HSE06 hybrid DFT predicts that SrMoNiP$_2$ (100) (I$\bar{4}$m2) (5.8 Å thick layer) (remark: doubtful: it includes the strain energy of another functional's geometry) has a surface energy of 1.50 J/m2.
r2SCAN+rVV10 predicts that Cd substituting for Tl (Cd$_{\mathrm{Tl}}$) in Tl$_2$ReCl$_6$ (Fm$\bar{3}$m) (substituted fraction x = 1/8) (remark: not the ground state; doubtful) has a net spin moment of the cell of 11 μB and a largest spin moment on one atom of 1.985 μB.
r2SCAN+rVV10 predicts that Ta substituting for Ti (Ta$_{\mathrm{Ti}}$) in SrTiO$_3$ (Imma) (substituted fraction x = 1/6) has a substitution energy of 0.83 eV.
HSE06 hybrid DFT predicts that Zr$_2$Ir$_3$In$_2$ (Cm) has a density of states within about 0.4 eV of the Fermi level of 0.473 states/eV per atom.
rVV10+U predicts that Na$_2$UO$_3$ (010) (C2/m) (15.3 Å thick layer) has a magnetic moment of 0.33 μB/atom.
optPBE-vdW gives a neutral Ni vacancy in ScNi2Ga (Fm-3m) (32-atom cell, from the pure elements) a formation energy of 0.53 eV.
PET-OMat-S (machine-learned potential) predicts that Ag substituting for Cu (Ag$_{\mathrm{Cu}}$) in L12 AuCu$_3$ (Pm$\bar{3}$m) (substituted fraction x = 1/24) has a substitution energy of 0.30 eV.
HSE12s gives GdGa$_2$ (11$\bar{2}$0) (P6/mmm) (4.2 Å thick layer) a calculated band gap of 0.00 eV.